Simulation summary

1. interstitial O$_{2}$ molecule in amorphous In-Ga-Zn oxide (In:Ga:Zn = 2:1:3), void-adjacent site where it sits as triplet O$_{2}$ in charge state 0, one O not bonded to any metal, the other bonded to Zn at 2.39 Å: DD-PBE0 (remark: a learned potential made the glass; not checked against measurements, and a related check on crystals missed; one site in one model; includes a lasting rearrangement of the glass) transition level below conduction band (0/-2) 1.10 eV, transition level below conduction band (0/-1) 1.15 eV, transition level below conduction band (-1/-2) 1.06 eV
2. interstitial O$_{2}$ molecule in amorphous In-Ga-Zn oxide (In:Ga:Zn = 2:1:2), void-adjacent site where it sits as triplet O$_{2}$ in charge state 0, neither O bonded to a metal: r2SCAN meta-GGA (remark: a learned potential made the glass; not checked against measurements, and a related check on crystals missed; one site in one model; includes a lasting rearrangement of the glass) transition level below conduction band (0/-2) 0.44 eV, transition level below conduction band (0/-1) 0.12 eV
3. an O vacancy in amorphous In-Zn oxide (In:Zn = 1:3), 153-atom sample no. 1: DD-PBE0 (remark: a learned potential made the glass; not checked against measurements) transition level below conduction band (+2/0, between each charge's most stable site) -0.16 eV
4. N on O's site in amorphous InGaZnO4, at an O site originally bonded to Ga at 1.92 Å, Zn at 2.00 Å, Ga at 2.11 Å, In at 2.25 Å: HISS (remark: a learned potential made the glass; not checked against measurements, and a related check on crystals missed; a single hole may be bound too weakly; one site in one model; includes a lasting rearrangement of the glass) transition level below conduction band (0/-1) 1.84 eV, transition level above valence band (0/-1) 1.47 eV
5. O interstitial in an amorphous In-Ga mixed oxide (In:Ga = 3:1 by moles of metal), where, in charge state 0, a peroxide bond joins an O lying 2.11 and 2.13 Å from two In atoms to an O lying 2.12 Å from In and 2.14 Å from Ga: HISS (remark: a learned potential made the glass; not checked against measurements, and a related check on crystals missed; one site in one model; includes a lasting rearrangement of the glass) transition level below conduction band (0/-2) 1.31 eV, transition level above valence band (0/-2) 1.87 eV
6. amorphous gallium zinc oxide (2:1 Ga:Zn) with one O replaced by N, O site with Ga–O bonds of 1.94 and 2.13 Å and Zn–O bonds of 1.97 and 1.98 Å before substitution: r2SCAN meta-GGA (remark: a learned potential made the glass; not checked against measurements, and a related check on crystals missed; a single hole may be bound too weakly; one site in one model; includes a lasting rearrangement of the glass) transition level below conduction band (+1/0) 1.23 eV, transition level above valence band (+1/0) 0.62 eV
7. Cl on N's site beside a vacancy of N in free-standing monolayer h-BN: r2SCAN+rVV10 with spin–orbit coupling (remark: the conduction band edge is a weakly bound state; such values missed their lab check) transition level below conduction band (+2/+1) 7.04 eV, transition level below conduction band (+1/0) 4.41 eV, transition level below conduction band (0/-1) 2.04 eV
8. O interstitial in an amorphous In-Ga mixed oxide (In:Ga = 1:5 by moles of metal), at a site where it rests at charge 0 as a peroxide ion, with O bonded to Ga at 1.86 Å, Ga at 2.35 Å, and O bonded to Ga at 2.04 Å, Ga at 2.19 Å, In at 2.32 Å: r2SCAN meta-GGA (remark: a learned potential made the glass; not checked against measurements, and a related check on crystals missed; a single hole may be bound too weakly; one site in one model; includes a lasting rearrangement of the glass) transition level below conduction band (0/-1) 0.90 eV, transition level below conduction band (-1/-2) 1.41 eV, transition level above valence band (0/-1) 1.25 eV, transition level above valence band (-1/-2) 0.74 eV
9. H interstitial in an amorphous In-Mg mixed oxide (In:Mg = 5:1 by moles of metal), 145-atom cell, configuration 6: HSE06 hybrid DFT (remark: a learned potential made the glass; not checked against measurements; the RPA puts such levels lower in energy; the trap may ionise in a larger cell) transition level below conduction band (+1/-1, between each charge's most stable site) -1.04 eV
10. O-site F dopant in a-In$_{2}$O$_{3}$, O site originally coordinated by four In atoms at 2.10, 2.18, 2.21 and 2.22 Å: HSE06 (relaxed in HSE06) (remark: a learned potential made the glass; not checked against measurements; one site in one model; one of its charges may have a lower form; includes a lasting rearrangement of the glass) transition level below conduction band (+1/-1) -1.08 eV
11. O interstitial in an amorphous In-Ga mixed oxide (In:Ga = 2:1 by moles of metal), site whose relaxed q = 0 state is a peroxy group, bonds in Å: first O to Ga 2.07, In 2.31 and In 2.55, second O to In 2.14 and 2.19: HSE06 hybrid DFT (remark: a learned potential made the glass; not checked against measurements, and a related check on crystals missed; a single hole may be bound too weakly; one site in one model) transition level below conduction band (0/-1) 0.36 eV, transition level above valence band (0/-1) 2.08 eV
12. a-InGaZnO (In:Ga:Zn = 5:1:6) with one O atom replaced by Cl, original O-site coordination: 1 Ga + 3 Zn at 1.87, 2.02, 2.10 and 2.14 Å, respectively: DD-PBE0 (remark: a learned potential made the glass; not checked against measurements; one site in one model; one of its charges may have a lower form; may include the glass's own relaxation; includes a lasting rearrangement of the glass) transition level below conduction band (+1/-1) -0.75 eV
13. ferroelectric lithium niobate, Zr-on-Li substitution: HSE06 hybrid DFT (remark: less sure for a partly filled d or f shell; the host's gap is unsure) transition level below conduction band (+3/+2) 0.76 eV
14. F on O's site in amorphous Ga-Zn oxide (Ga:Zn = 5:1), at an O site originally bonded to Ga at 1.83 Å, Ga at 1.84 Å, Ga at 1.92 Å: r2SCAN meta-GGA (remark: a learned potential made the glass; not checked against measurements; one site in one model; one of its charges may have a lower form; the ion has left its site, so it's more like an interstitial near a neutral vacancy; includes a lasting rearrangement of the glass) transition level below conduction band (+1/-1) -0.06 eV
15. amorphous gallium zinc oxide (1:1 Ga:Zn) with one O replaced by Cl, mean of the values at the individual sites: HSE06 hybrid DFT (remark: a learned potential made the glass; not checked against measurements; some of its traps are shallow in r2SCAN, and may ionise in a larger cell) transition level below conduction band (+1/-1) -0.10 eV
16. V_O in amorphous In-Zn-O (In:Zn = 2:1 at. ratio), mean of the values at the individual sites: HSE06 hybrid DFT (remark: a learned potential made the glass; not checked against measurements; the RPA puts such levels lower in energy; some of its traps are shallow in r2SCAN, and may ionise in a larger cell; leaves out sites that trap nothing; at some sites another trap is over 1 eV lower) transition level below conduction band (+2/0, after any downhill hop at each charge) -0.70 eV